First-principles data

## trigonal TaNbN (P31m)
rSCAN results
density of states within about 0.4 eV of the Fermi level: 0.376 states/eV per atom

## hexagonal NbW<sub>2</sub>MoS<sub>8</sub> (P-6m2), P<sub>S</sub> (site 1 of 4), 1 out of 24
r²SCAN results
remark: doubtful
density of states within about 0.4 eV of the Fermi level: 0.253 states/eV per atom

## zirconium carbosulfide MAX phase
DFT-LDA results
density of states within about 0.4 eV of the Fermi level: 0.221 states/eV per atom

## Au3CuSn4 (P2/m), Ga substituting for Au (site 1 of 3), 16.7% Ga
GGA-PBEsol results
remark: doubtful: the k-mesh, or the interpolation on it, may be too coarse
density of states within about 0.4 eV of the Fermi level: 0.379 states/eV per atom

## hexagonal TaMoS<sub>4</sub> (P-6m2), As<sub>S</sub> (next to 3 Ta), 1 out of 16
rev-vdW-DF2 results
density of states within about 0.4 eV of the Fermi level: 0.372 states/eV per atom

## cubic ThAl<sub>2</sub> (Fd-3m), Ni<sub>Al</sub>, 1 out of 16
GGA-PBEsol results
density of states within about 0.4 eV of the Fermi level: 0.853 states/eV per atom

## trigonal Sn<sub>2</sub>Si<sub>4</sub>C<sub>3</sub>Ge<sub>3</sub> (P3m1)
GGA-PBE results
density of states within about 0.4 eV of the Fermi level: 0.113 states/eV per atom

## orthorhombic HFeO<sub>2</sub> (Pmn2<sub>1</sub>), Zn<sub>Fe</sub>, 1 out of 8
GGA-PBEsol results
density of states within about 0.4 eV of the Fermi level: 0.461 states/eV per atom
spin polarisation near the Fermi level: -85.97 %
net spin moment of the cell: 8 μB
largest spin moment on one atom: 1.046 μB